DFT results

PBEsol ΔSCF on r2SCAN+rVV10 geometries run on pristine surface of amorphous InGaZnO4, C atom (bonded to 2 H, O and C; C-O 1.41 Å, C-C 1.51 Å; one of 3 alike) of intact adsorbed Si(OEt)4, at a coverage of 0.86/nm² (remark: not checked against measurements; one small patch, and a learned potential made the glass; at best metastable, as a reacted form is lower) finished: core-level C 1s binding-energy shift (relative to C bonded to 2 H, O and C in gaseous Si(OEt)4) = -0.13 eV